Al1 Ga1 O8 Sc2 Si1 (space group Cm), +2% biaxial strain in the (010) plane, other dimensions held; GGA-PBEsol; mean nearest-neighbour distance 1.888 angstrom; minimum distance from Sc to its nearest neighbors 1.954 angstrom; longest Sc bond length in the first coordination shell 2.082 angstrom
MoH (space group P42/mmc), on the lattice of TiH; GGA-PBE; mean nearest-neighbour distance 1.868 angstrom; average nearest-neighbor distance at the 4-coordinate Mo site 1.868 angstrom
As2 Mg3 (space group Pn-3m), on the lattice of Mg3P2; GGA-PBEsol; mean nearest-neighbour distance 2.590 angstrom; average nearest-neighbor distance at the 6-coordinate As site 2.590 angstrom
Ti2PbC MAX phase, +1.5% biaxial strain in the (0001) plane, other dimensions held; GGA-PBEsol; mean nearest-neighbour distance 2.370 angstrom; minimum distance from Pb to its nearest neighbors 3.031 angstrom; longest Pb bond length in the first coordination shell 3.234 angstrom
Ag1 Bi1 P2 Se6, free-standing 2D crystal, -3% biaxial strain in its plane; GGA-PBE; mean nearest-neighbour distance 2.333 angstrom; thickness between the outermost atoms 3.670 angstrom; minimum distance from Se to its nearest neighbors 2.199 angstrom; longest Se bond length in the first coordination shell 2.213 angstrom
Hf1 S3 Te1 W1 (space group P3m1), on the lattice of WMoS3Te; rev-vdW-DF2; mean nearest-neighbour distance 2.526 angstrom; average nearest-neighbor distance at the 6-coordinate Hf site 2.700 angstrom
RuNiBi2 (space group P-3m1), +1.6% biaxial strain in the (0001) plane, other dimensions held; GGA-PBE; mean nearest-neighbour distance 2.773 angstrom; minimum distance from Ru to its nearest neighbors 2.750 angstrom; longest Ru bond length in the first coordination shell 2.805 angstrom
La1 O8 Ta2 Y1 (space group P2), +3% shear strain between [010] and [100]; GGA-PBE; mean nearest-neighbour distance 2.004 angstrom; minimum distance from O to its nearest neighbors 1.881 angstrom; longest O bond length in the first coordination shell 2.223 angstrom
HfTiN (space group Cmmm), -3% biaxial strain in the (100) plane, other dimensions held; GGA-PBEsol; mean nearest-neighbour distance 2.085 angstrom; minimum distance from N to its nearest neighbors 2.060 angstrom; longest N bond length in the first coordination shell 2.146 angstrom
InAl2N3 (space group Cm), +3% biaxial strain in the (010) plane, other dimensions held; GGA-PBEsol; mean nearest-neighbour distance 1.963 angstrom; minimum distance from N to its nearest neighbors 1.878 angstrom; longest N bond length in the first coordination shell 2.206 angstrom
As2 Br2 Hg1 In2 (space group C2), +1.12% shear strain between [001] and [010]; GGA-PBE; mean nearest-neighbour distance 2.634 angstrom; minimum distance from Br to its nearest neighbors 2.713 angstrom; longest Br bond length in the first coordination shell 2.875 angstrom
S5 Se3 Sn4 (space group Pm), on the lattice of W4S5Se3; PBE+D3(BJ); mean nearest-neighbour distance 2.450 angstrom; average nearest-neighbor distance at the 6-coordinate Sn site 2.738 angstrom
CoNiGeSi (space group Pmc21), +5.4% shear strain between [001] and [100]; LDA; mean nearest-neighbour distance 2.253 angstrom; minimum distance from Ni to its nearest neighbors 2.291 angstrom; longest Ni bond length in the first coordination shell 2.745 angstrom
Ba1 K1 O6 Ti2 (space group P4/mmm), +2.4% biaxial strain in the (001) plane, other dimensions held; LDA; mean nearest-neighbour distance 2.138 angstrom; minimum distance from K to its nearest neighbors 2.817 angstrom; longest K bond length in the first coordination shell 2.832 angstrom
GeSi3 (space group R3m), +4.5% biaxial strain in the (0001) plane, other dimensions held; GGA-PBE; mean nearest-neighbour distance 2.429 angstrom; minimum distance from Si to its nearest neighbors 2.393 angstrom; longest Si bond length in the first coordination shell 2.496 angstrom
Br1 N1 Ta1 (space group P-3m1), +4.5% biaxial strain in the (0001) plane, other dimensions held; PBE+D3(BJ); mean nearest-neighbour distance 2.367 angstrom; minimum distance from Br to its nearest neighbors 2.691 angstrom; longest Br bond length in the first coordination shell 3.352 angstrom